MnIn23As8Se23Br (Cm); r2SCAN+rVV10; ΔHf: -0.56 eV per atom
KSr5Mn6O18 (potassium strontium manganese oxide) (P63/mcm); r2SCAN; ΔHf: -2.48 eV per atom
Sr2CoRuO6 (strontium cobalt ruthenium oxide) (C2/m); r2SCAN; ΔHf: -2.08 eV per atom
CsLiCa2Re2O10 (P21); r2SCAN; ΔHf: -2.29 eV per atom
RbCa23Zr3TaO32 (Amm2); r2SCAN0; ΔHf: -3.27 eV per atom
K2CuV2O6(O2) (Pc); r2SCAN+U; ΔHf: -1.93 eV per atom
KZr2O2N (P63/mmc), no spin; r2SCAN; ΔHf: -2.33 eV per atom
Tl2WO4 (C2221); r2SCAN+rVV10; ΔHf: -1.75 eV per atom; vs measured: Tl2WO4 (phase not stated): formation enthalpy -1159 kJ/mol (298 K)
SrZn2N2 (strontium zinc nitride) (P63/mmc); HSE06; ΔHf: -0.27 eV per atom
LiSr2SiH (P63/mmc); HSEsol; ΔHf: -0.37 eV per atom
MgFePd2 (I4/mmm); r2SCAN; ΔHf: -0.37 eV per atom
IrPtB (iridium platinum boride) (Pnma); r2SCAN+rVV10; ΔHf: -0.15 eV per atom
Bi23MoSe30S6 (Cm); r2SCAN+rVV10; ΔHf: -0.35 eV per atom
MgSO3 (R-3); r2SCAN; ΔHf: -2.02 eV per atom; vs measured: MgSO3 (phase not stated): formation enthalpy -241 kcal/mol (298 K)
Nb8RuRh7Ge8 (niobium ruthenium rhodium germanide) (F-43m); r2SCAN; ΔHf: -0.62 eV per atom
YCd(OH)3Cl2 (P21/m); HSE06+D3; ΔHf: -1.81 eV per atom
CaTa2O4 (calcium tantalum oxide) (Cmcm); r2SCAN; ΔHf: -2.58 eV per atom
Mn4NiSb4 (manganese nickel antimonide) (I4/m); r2SCAN; ΔHf: -0.17 eV per atom
YNi4In (Cmmm); r2SCAN; ΔHf: -0.31 eV per atom
Ni8Si (I4/mmm); r2SCAN; ΔHf: -0.17 eV per atom
SrLaBiTe (strontium lanthanum bismuth telluride) (F-43m); r2SCAN+rVV10; ΔHf: -1.61 eV per atom
RbTa2W2N5 (P-6m2); r2SCAN; ΔHf: -0.80 eV per atom
MgTiV2O8 (magnesium titanium vanadium oxide) (C2/m); HSE06; ΔHf: -2.69 eV per atom
SrPd5Sn3 intermetallic (Cmcm); r2SCAN+rVV10; ΔHf: -0.61 eV per atom
Hf3Os2AuHg intermetallic (Cmmm); r2SCAN; ΔHf: -0.53 eV per atom
magnesium molybdate (Cmcm); r2SCAN; ΔHf: -2.48 eV per atom; vs measured: MgMoO4 (C2/m): formation enthalpy -329.9 kcal/mol, or -2.384 eV/atom (298 K)
WIrAl (F-43m); r2SCAN; ΔHf: -0.40 eV per atom
ditungsten boride (I4/mcm); r2SCAN; ΔHf: -0.27 eV per atom; vs measured: formation enthalpy -87 kJ/mol (single crystal)
Si31C (I-43m); r2SCAN; ΔHf: 0.04 eV per atom
WSiO5 (P4/n); r2SCAN+U; ΔHf: -2.57 eV per atom
Al13AsP10Se3 (P3); r2SCAN+rVV10; ΔHf: -0.75 eV per atom
Li5W7Si4N18 (P3m1); r2SCAN; ΔHf: -0.88 eV per atom